In4N2PAs in P3m1 / PET-OMat-S (machine-learned potential) / atomic volume 21.6 Å³/atom
cubic Pd₇In in Fm-3m / DFT (LDA) / atomic volume 14.7 Å³/atom
trigonal ZrSn₂S₃Se₃ in P3m1 / r²SCAN+D3(BJ) / atomic volume 24.6 Å³/atom
cubic HfPd₄Au in F-43m / MACE-MPA-0 (machine-learned potential) / atomic volume 16.9 Å³/atom
half-Heusler DyPdBi / optB86b-vdW+U (remark: not the ground state) / atomic volume 25.0 Å³/atom
orthorhombic W₂Nb in Cmcm, -2.4% biaxial strain in the (100) plane / HISS+SOC / atomic volume 15.9 Å³/atom
monoclinic KVBr₆ in C2/m / DFT-HSE06 / atomic volume 37.2 Å³/atom
hexagonal HfWS₂Te₂ in P-6m2 / rev-vdW-DF2 / atomic volume 23.8 Å³/atom
VMoIrRh in Pmmm / DFT (LDA) / atomic volume 13.7 Å³/atom
orthorhombic Ti₃TaNb₂Mo₃Al₃ in Cmm2 / BLYP / atomic volume 17.1 Å³/atom
rhombohedral CdAlAsTe in R3m / mBEEF / atomic volume 28.2 Å³/atom
In2GaAl2N5 in Imm2 / DFT-PBEsol / atomic volume 12.5 Å³/atom
tetragonal SrAlPt₂Sn in I-4m2 / PET-MAD-S 1.6 (machine-learned potential) / atomic volume 21.6 Å³/atom
TaNb6Au in Pm-3 / BEEF-vdW / atomic volume 18.3 Å³/atom
tetragonal SrHgIn₂Ge in I4mm, -2.4% biaxial strain in the (110) plane / rev-vdW-DF2 / atomic volume 27.1 Å³/atom
tetragonal ZrPt₅As in P4/mmm / r²SCAN+rVV10 / atomic volume 16.5 Å³/atom